DFT results

According to rev-vdW-DF2, a nanosheet of C1 Nb1 Se2 Ta1 (P3m1, trigonal) (1 monolayer) (remark: doubtful: the differences between the cells may be largely numerical noise or rounding) has a work function of 5.21 eV.
At the r²SCAN+D4 level, Al2 Au2 Ba1 Mg1(11-20) surface (P-3m1, trigonal) (d_slab = 4.5 Å) shows a work function of 3.60 eV.
According to HSE06, the (001) surface of Zr6Zn5In (Immm) (13.1 Å film) has a work function of 3.99 eV.
According to r2SCAN, Ag4 Cu1 S2(0001) surface (R-3m, rhombohedral) (d_slab = 14.2 Å) has a work function of 4.56 eV.
According to HSE06, Co1 Fe2 Mn1(110) surface (Pmm2, orthorhombic) (d_slab = 7.9 Å) has a work function of 3.89 eV.
According to HSE06, Ag1 Al6(101) surface (I4/mmm, tetragonal) (d_slab = 8.6 Å) has a work function of 3.91 eV.
At the r2SCAN level, the (11-20) surface of Mo4InGeC2 (P-6m2) (4.7 Å film) shows a work function of 4.10 eV.
According to PBEsol, Fe1 Mn1 Sn1 Ta1(110) surface (F-43m, cubic) (d_slab = 10.7 Å) (remark: doubtful) has a work function of 4.64 eV.
According to PBEsol, a (100)-oriented film of As1 Ti1 Zr1 (thickness ~8 Å, Ta replacing the outermost Ti atoms) has a work function of 4.00 eV.
According to PBEsol, Cu1 Pd1 Sr3(010) surface (P21/m, monoclinic) (d_slab = 8.3 Å) has a work function of 2.69 eV.
At the HSE06 level, Al1 Ru2 Ta3(110) surface (P4/mmm, tetragonal) (d_slab = 8.4 Å) shows a work function of 4.57 eV.
At the vdW-DF2 level, Ag1 Cu3 Ti2(11-20) surface (P3m1, trigonal) (d_slab = 4.0 Å) shows a work function of 4.26 eV.
At the r2SCAN level, NiAs-type IrSn(010) surface (d_slab = 10.3 Å) shows a work function of 4.46 eV.
At the optPBE-vdW level, a (100)-oriented film of Cu1 Mg4 Zn1 (thickness ~13 Å, Ca replacing the outermost Mg atoms) shows a work function of 3.10 eV.
At the LDA level, Al1 Co1 Ti1(001) surface (Cmcm, orthorhombic) (d_slab = 10.0 Å) shows a work function of 3.90 eV.
According to PBEsol, a (010)-oriented film of Ag5 Al1 La6 (approx. thickness: 8 Å, orientation: {110} (parent cubic basis), substitution: Zn for outermost Ag) has a work function of 3.10 eV.